DFT results

Formula & Space group & System & Method & E$_{surf}$ [J/m²] \\
\hline
YZrBi & I4/mmm & (100) surface, 6.4 Å film & GGA-PBEsol & 1.36 \\